First-principles data

Task: estimate the HSE06 on r2SCAN geometries result for an In atom (neighbours O at 2.12, 2.15, 2.18, 2.21, 2.28 and 2.28 Å; nearest metal Zn at 3.05 Å; 5.17 Å from the defect) at an O vacancy (charge +1; the missing O was bonded to 2 In and 1 Ga; nearest metals In at 1.1 Å, In at 2.4 Å, Ga at 2.9 Å, Ga at 3.3 Å and Zn at 3.7 Å) in amorphous InGaZnO4 cooled from the melt at 270 K/ps (remark: a learned potential made the glass; the structure isn't a minimum in HSE06; this form is never the stable one in HSE06).
Answer: net s spin on the atom (in its PAW sphere) 0.001 electrons, net p spin on the atom (in its PAW sphere) 0.001 electrons and net d spin on the atom (in its PAW sphere) 0.000 electrons